Calculated properties

| Crystal | Symmetry | System | Method | Remark | Result |
|---|---|---|---|---|---|
| ZnMgCo4Sc2 | Amm2, No. 38 | - | DFT-PBEsol | - | formation energy -0.12 eV/atom |
| Fe3MnS4 | P-42m, No. 111 | - | AM05 | - | total magnetic moment per atom 0.13 Bohr magnetons per atom |
| Zn3P2O8 | P-1, No. 2 | - | DFT-HSE06 | - | calculated VBM–CBM gap 5.23 eV |
| HfTl2MgTe4 | P42/mcm, No. 132 | - | PET-OMAD-S (machine-learned potential) | - | volume 30.2 A^3/atom |
| Zn7Ti | R-3m, No. 166 | on the lattice of MnZn7 | DFT-r2SCAN | - | density of states within about 0.4 eV of the Fermi energy 0.501 states/eV per atom |
| BiUTe | P4/nmm, No. 129 | +3% biaxial strain in the (001) plane | DFT-HSE06 | - | density of states within about 0.2 eV of the Fermi energy 0.274 states/eV per atom; spin polarization near the Fermi level 32.99 %; largest single-site spin moment (m_max) 2.713 μ_B |
| C8H8OSe2 | P-1, No. 2 | at 0.5 GPa | DD-r²SCANH | - | calculated direct band gap 3.650 eV |
| Cu3AlCo3 | Imm2, No. 44 | - | v2-sregTM | - | density of states within about 0.2 eV of the Fermi energy 0.744 states/eV per atom; spin polarization near the Fermi level -53.97 %; largest single-site spin moment (m_max) 1.696 μ_B |
| CdMnSe2 | Cm | - | DFT-PBEsol | - | largest single-site spin moment (m_max) 4.141 μ_B |
| TiSnSSe3 | Cm | +2% biaxial strain in the (100) plane | r²SCAN+D3(BJ) | - | lattice constant a 13.48 Å; b-axis length 3.699 Å; c-axis lattice parameter 6.615 Å; mass density 4.998 g cm⁻³; average nearest-neighbour interatomic distance 2.565 Å; min. Ti–1NN distance 2.420 Å |
| CoRuMoNb | F-43m, No. 216 | +2.4% uniaxial strain along [111], other dimensions held | DFT-r2SCAN | - | density of states within about 0.2 eV of the Fermi energy 0.921 states/eV per atom; mean carrier speed at the Fermi energy 3.080 10⁵ m/s; spin polarization near the Fermi level 7.11 %; largest single-site spin moment (m_max) 1.984 μ_B |
| C10H4F3NO2S | P21/c, No. 14 | at 6 GPa | TASK | - | calculated VBM–CBM gap 3.16 eV |
| Ni5Zr | C2/m, No. 12 | - | GAM | - | density of states within about 0.2 eV of the Fermi energy 1.037 states/eV per atom |
| Cu4SrGe3 | P4/mmm, No. 123 | - | DFT-PBEsol | - | volume 16.6 A^3/atom |
| TlPtPO6 | P312 | on the lattice of TlPtAsO6 | DFT-HSE06 | - | calculated direct band gap 1.826 eV |
| Al4ZrGeS10 | Amm2 | +0.5% biaxial strain in the (100) plane | TASK | doubtful | average electron effective mass 1.24 m_e |
| CdGa3 | Cmmm | +2% uniaxial strain along [010] | DFT-r2SCAN | - | volume 19.1 A^3/atom |
| NpI3 | P63/m, No. 176 | - | DFT-r2SCAN | not the ground state | total magnetic moment per atom 1.00 Bohr magnetons per atom |
| Ga4La5 | C2/m, No. 12 | on the lattice of La5Si4 | DFT-PBEsol | - | density of states within about 0.2 eV of the Fermi energy 0.911 states/eV per atom |
| Hg3Pt3La2 | Amm2, No. 38 | - | DFT (LDA) | - | volume 21.6 A^3/atom |
| ScYCO | P63mc, No. 186 | - | DFT-r2SCAN | - | mass density 4.350 g cm⁻³; average nearest-neighbour interatomic distance 2.171 Å; lattice constant a 3.545 Å; c-axis lattice parameter 11.35 Å; mean first-shell distance ⟨R⟩ for the Sc site 2.062 Å |
| Sn4ReNb3W4 | Amm2, No. 38 | - | DFT-PBEsol | - | volume 19.1 A^3/atom |
| IrFe4Ti | F-43m, No. 216 | -2.4% uniaxial strain along [001] | DFT-r2SCAN | doubtful | total magnetic moment per atom 1.68 Bohr magnetons per atom |
| TiZn2Se4 | I-42m, No. 121 | - | DFT-PBEsol | - | single-crystal elastic constant C33 48.93 GPa; single-crystal elastic constant C44 19.23 GPa; ν (Hill average) 0.290; longitudinal acoustic velocity (polycrystalline average) 3.381 km/s; polycrystalline transverse sound velocity 1.837 km/s; θD from the mean sound velocity 211.2 K |
| Cu5Si | C2/m, No. 12 | on the lattice of Cu5Ge | DFT-r2SCAN | - | average nearest-neighbour interatomic distance 2.517 Å; Si-site bond length averaged over the 12 nearest neighbours 2.564 Å |
| C7H6P2 | P21, No. 4 | - | MS0 | doubtful | hole eff. mass (directional harmonic avg.) 3.774 m_e |
| CdLiLaAs2 | P3m1, No. 156 | - | DFT-r2SCAN | - | bulk modulus B0 60 GPa |
| ordered InP0.25Sb0.75 | I-42m, No. 121 | - | SOGGA | - | single-crystal elastic constant C44 29.70 GPa; ν (Hill average) 0.301; empirically estimated Vickers hardness 3.410 GPa; longitudinal acoustic velocity (polycrystalline average) 3.763 km/s; polycrystalline transverse sound velocity 2.008 km/s; θD from the mean sound velocity 211.0 K |
| Ag3Mn | Pm-3m, No. 221 | on the lattice of MnPt3 | SevenNet-l3i5 (machine-learned potential) | - | bulk modulus B0 170 GPa |
| Ga2HgTe2Se2 | P1, No. 1 | - | HSE03 | - | calculated VBM–CBM gap 1.37 eV |
| TaCo | Pm-3m | -1% biaxial strain in the (001) plane | DFT-r2SCAN | not the ground state | volume 14.3 A^3/atom |
| WLiCsO4 | I-4, No. 82 | - | WC | - | formation energy -2.30 eV/atom |